[PBE] LiNaNbO6Ta [R3, No. 146] (remark: doubtful: it includes the strain energy of another functional's geometry): formation energy referenced to the R3 phases of Li2TaNbO6 and Na2TaNbO6 = 16.61 meV atom⁻¹